We ran r2SCAN on cubic K3AgCl4 in Pm-3m (remark: doubtful: it includes the strain energy of another functional's geometry) and found that its formation enthalpy is -1.76 eV per atom.